First-principles data

ZnTe (F-43m) was studied in DFT-LDA, where its E_f equals -0.4 eV atom⁻¹. Experimentally, it has a formation enthalpy of -117.57 kJ/mol. Ca3BPO3 (P63/mmc, no. 194) was studied in GGA-PBEsol, where its isotropically averaged refractive index n(λ → ∞) equals 2.252 and its n_e − n_o equals -0.132. Within PET-OMAD-S (machine-learned potential), MgSc2O4 (Imma, no. 74) is found to have a lowest optical phonon frequency at Γ (imaginary shown as negative) of 165.0 cm⁻¹, a directionally averaged lattice thermal conductivity κ_L at room temperature of 15.72 W/(m·K) and an average lattice thermal conductivity of the isotopically pure crystal at room temperature of 15.81 W/(m·K). YSi2NbO8 (I-4m2, no. 119) (at the lattice parameters of LaSi2NbO8) was studied in r2SCAN meta-GGA, where its theoretical minimum direct band gap equals 2.771 eV. Within LDA (VWN), DyTi2Co2 (I4/mmm, no. 139) is found to have a near-Fermi-level density of states (DOS, window half-width ≈ 0.2 eV) of 3.910 states/eV per atom, a spin polarisation near the Fermi level of -79.40 % and a largest atomic spin magnetic moment of 4.769 μB. Within GGA-PBEsol, Mg6SeTe5 (R3, no. 146) is found to have a bulk modulus B_0 of 38 GPa. MgZrZn (P4/nmm) (+1.2% biaxial strain in the (001) plane) was studied in DFT-LDA, where its near-Fermi-level density of states (DOS, window half-width ≈ 0.2 eV) equals 0.626 states/eV per atom and its average of the two in-plane principal stresses (tension taken as positive) equals 1.150 GPa. Within HSE06 hybrid DFT, FeAu7 (Fm-3m) (remark: not the ground state) is found to have an E_f of 0.1 eV atom⁻¹.